crystal & space group & case & functional & remark & result \\
\hline
RuCp2 adsorbed on Ru(10-15) precovered with 8.9 O per nm² & - & 1.69 nm² cell & rev-vdW-DF2 & the layer rearranges into a higher form than its reference, and a lower one may exist; an adsorbate's ring lies on the surface, and has nearly left its metal; the layer has a lower arrangement that the search missed; the search may have missed a lower arrangement of the layer & shortest Ru_ads–Ru_surf distance 2.47 Å; shortest C–Ru bond length between adsorbate and surface 2.19 Å; max. C-C bond length (adsorbate) 1.51 Å; maximum Ru–C bond distance in the adsorbate 2.49 Å \\
gaseous Mo(EtCp)2 & - & name: bis(ethylcyclopentadienyl)molybdenum & G0W0@ωB97X-D3(BJ)//ωB97X-D3(BJ) & not checked against measurements & vertical ionization energy from occupied level 13 (counted from the HOMO, degenerate levels as one) 12.9 eV; vertical ionization energy from occupied level 14 (counted from the HOMO, degenerate levels as one) 12.9 eV; vertical ionization energy from occupied level 15 (counted from the HOMO, degenerate levels as one) 13.4 eV; vertical ionization energy from occupied level 16 (counted from the HOMO, degenerate levels as one) 13.5 eV; vertical ionization energy from occupied level 17 (counted from the HOMO, degenerate levels as one) 13.6 eV; vertical ionization energy from occupied level 18 (counted from the HOMO, degenerate levels as one) 14.4 eV \\
gaseous BH3(py) & - & name: trihydrido(pyridine)boron & binary-encounter-Bethe (BEB) theory on G0W0 levels//ωB97X-D3(BJ) & not checked against measurements & electron impact energy at maximum σ$_{ion}$ 72 eV \\
cubic yttrium(III) oxide & - & N–vacancy complex (N$_{O}$–V$_{O}$), charge +2, spin 1/2, about C1 symmetry, nucleus: O with 4 Y at 2.16 to 2.35 Å, 3.13 Å from the atom with the most spin & r²SCAN on HSE06 geometries & in a test radical the isotropic part was over 25% off the all-electron value & isotropic part of the ¹⁷O hyperfine tensor -2.02 MHz; A$_{dip}$(¹⁷O) (A∥ = A$_{iso}$ + 2A_dip) -1.85 MHz \\
zirconium boride & P6/mmm, No. 191 & Fe diffusion by exchange with a vacancy, Zr sublattice, paired with V_Zr, rich limits at the elemental references or the onset of spontaneous vacancy formation, other compounds not considered & optB86b-vdW on r²SCAN geometries & the same calculation in r2SCAN missed its lab check; may not be converged with the cell's size; diffusion in real samples may be far faster & activation energy for diffusion including vacancy formation in the zirconium-rich limit 9.98 eV; activation energy for diffusion including vacancy formation in the boron-rich limit 6.82 eV \\
bare TiN(100) & - & Cl atom (bonded to W, and to Ti of the surface; one of 4 alike) of intact adsorbed WCl5, coverage 0.86 per nm² & r²SCAN on r²SCAN+rVV10 geometries & - & ground-state Bader charge of Cl -0.61 e; final-state partial charge on Cl from Bader analysis, including the charge of the core hole -0.05 e; Bader electron gain ΔN of the adsorbate in response to core ionization (overestimates the transferred charge) 0.73 \\
CuAu-I ordered InGaAs2 & P-4m2 & Si on In's site next to a vacancy of In, In and Ga in alternate (001) planes (the real alloy is mostly random), charge -2, Cs symmetry, local vibrational mode: the highest of 3 & PBEsol at r²SCAN's lattice & - & harmonic vibrational frequency (64-site supercell, single k-point) 363 1/cm \\
free-standing (111) slab of polar orthorhombic (Pca21) HfO$_2$ with 3 cation layers & - & [001] polar axis, 1×2 in-plane supercell, 1 extra O²⁻ on the positive surface and 1 missing from the negative surface per 90 Å² & r²SCAN+rVV10 & not checked against measurements & relative change in interlayer spacing from the bulk value for cation layers 1 and 2 (layer 1 at the positive face of the polarisation) 2.0 %; relative change in interlayer spacing from the bulk value for cation layers 2 and 3 (layer 1 at the positive face of the polarisation) -0.5 % \\
diamond cubic elemental silicon & Fd$\bar{3}$m, No. 227 & Sr on a lattice site, off-site Sr, q = +1, total spin moment 1 μ$_B$ & DFT-PBEsol & rough, as its spin state depends on the k-points; rough, as an atom is too loosely held to be harmonic; rough, as it relaxed to another structure than r2SCAN's; that move may be an artifact of one k-point; sensitive to a small gap between the defect's levels & Sr–Si bond-stretching force constant (closest Si atom among the neighbours of Sr and of its original site) 3.6 eV/Å²; Sr–Si bond-stretching force constant k (2nd closest Si among the neighbours of Sr and of its original site) 2.7 eV/Å²; longitudinal spring constant between strontium and its 3rd through 4th nearest silicon atoms among the neighbors of its relaxed and initial positions 2.8 eV/Å²; stretching constant k(Sr–Si) for the 5th–6th nearest Si among atoms neighboring Sr or its starting site 1.5 eV/Å² \\
TS of the oxidative addition Rh(CH$_2$CHCH$_2$)(CO)$_2$(g) + GeH$_4$(g) → RhH(CH$_2$CHCH$_2$)(GeH$_3$)(CO)$_2$(g) & - & on the S = 0 spin surface & ωB97X-D3(BJ) & - & length of the breaking Ge–H bond 1.71 Å; Mayer bond order of the scissile germanium–hydrogen bond 0.53; distance between the Rh and Ge atoms of the bond being made 2.59 Å; Mayer bond order of the incipient Rh···Ge bond 0.49; distance between the Rh and H atoms of the bond being made 1.72 Å; Mayer bond order of the incipient Rh···H bond 0.43 \\
the reaction CHC(O)CHCC* → CCCHC(C)O* + H* on Rh(100) & - & - & optB88-vdW//rev-vdW-DF2 & the same calculation in rev-vdW-DF2 missed its lab check & activation energy from the adsorbed reactant 0.76 eV \\
alpha-tellurium(IV) oxide & P4$_1$2$_1$2, No. 92 & O-site Se & DFT-r2SCAN & - & distance between Se and its nearest neighbor Te in the -2 charge state 2.49 Å; Se displacement from the ideal lattice site, charge state -2 0.41 Å \\
isolated Mn adatom on Ag(111) under 3% biaxial compressive strain & - & - & DFT-PBEsol & not checked against measurements & surface migration energy by the hopping mechanism, easiest direction 0.043 eV \\
the gas-phase protolysis Ru(Me-amd)2(CO)2 + HCOOH → Ru(Me-amd)(HCOO)(CO)2 + HMe-amd & - & HMe-amd: N,N'-dimethylacetamidine, Me-amd: N,N'-dimethylacetamidinate & ωB97M-V//ωB97X-D3(BJ) & this method missed its lab check on transition metals' reaction enthalpies & enthalpy of reaction at 298 K 1.0 kJ mol⁻¹; free enthalpy of reaction Δ$_r$G at 100 °C and 1 bar -4.9 kJ mol⁻¹; free enthalpy of reaction Δ$_r$G at 200 °C and 1 bar -8.1 kJ mol⁻¹; free enthalpy of reaction Δ$_r$G at 300 °C and 1 bar -11.7 kJ mol⁻¹; free enthalpy of reaction Δ$_r$G at 400 °C and 1 bar -15.4 kJ mol⁻¹ \\
elementary step I2* → 2 I* on NiAl(110) with mixed Al/Ni termination & - & - & RPBE//rev-vdW-DF2 & no saddle, as the path falls straight to the products; a reactant or product has no intact minimum & energy of the highest point on the proposed path relative to the gas-phase reactant -0.76 eV \\
SiH$_3$SiH$_2$SiH$_2$ adsorbed on Cl-precovered (8.9 nm⁻²) Si-terminated Mo$_3$Si(110) & - & slab cell with a surface area of 1.35 nm² & optB88-vdW//rev-vdW-DF2 & the same calculation in rev-vdW-DF2 missed its lab check on clean surfaces; the surface itself rearranges; the layer rearranges into a higher form than its reference, and a lower one may exist; an adsorbed state may be short-lived & formation energy relative to SiH$_4$(g) and H$_2$(g) 0.37 eV \\